Compound  Space group  System  Theory  Remark  Result  experimental value
Ga4AlP4As  Imm2  (100) surface, 5.8 Å film  MS2  -  CBM depth below vacuum 5.04 eV  -
In2PSb  P-4m2  neutral Sb interstitial, 32-atom cell  WC  doubtful  total spin moment ms of the cell 0.406 μ_B; largest on-site spin moment 0.114 μ_B  -
Co (cobalt)  -  (0001)-cut slab, thickness t ≈ 8 Å  DFT-PBEsol  -  unit-cell edge length a 2.464 Å; average nearest-neighbor distance 2.382 Å; thickness d from the bottommost to the topmost atom 5.855 Å  -
Cu3Sn  P63/mmc  (0001) surface, 6.4 Å film  DFT-PBEsol  -  E_vac − EF 4.64 eV  -
ordered Ga₀.₆Al₀.₄As  Cm, No. 8  Si substitutional on Ga (Si_{Ga}) (site 1 of 3), 1-in-9 replacement  DFT-PBEsol  doubtful: it relaxed to a cell whose proportions differ from the given one's by over 8%  computed largest Eg near the Fermi energy 0.479 eV; computed HOMO-LUMO gap 0.000 eV  Ga0.6Al0.4As (alloy, F-43m): band gap 1.92 eV (film, 296 K, band-edge photoluminescence peak energy, composition by AES)
BiSc2InN4  P4/mmm  neutral Bi vacancy, 32-atom cell  DFT-PBEsol  -  D(E) averaged from about 0.4 eV below to about 0.4 eV above EF 0.134 states/eV per atom  -
R-manganese dioxide  -  (001) slab, thickness t = 4.6 Å  PW91  not the ground state  CBM depth below vacuum 5.76 eV  MnO2 (β, P42/mnm): electron affinity 5.29 eV (pyrolytic, high vacuum after heat treatment)
O6 Pb1 Sr1 Ti1 Zr1  I4̄, No. 82  -  DFT-r2SCAN  -  volume per atom 13.0 Å^3/atom  -
Si2CGe  R3m  neutral Ge vacancy (site 1 of 2), 32-atom cell, from the pure elements  DFT-PBE  doubtful  formation energy E_f -1.44 eV  -
Cl4 Cr3 In1 O4  Pmm2, No. 25  -  rVV10  -  harmonic mean of the directional hole effective masses 1.058 m0; largest on-site spin moment 2.419 μ_B  -
Ge1 Se3 Sn1 Te1  -  free-standing 2D crystal  PBE+SOC  -  computed band-gap energy 0.00 eV  -
4H-silicon carbide  -  (101̄0) slab, 5.4-Å-thick slab passivated with hydrogen  DFT-PBE  -  valence band maximum below the vacuum level 5.11 eV  -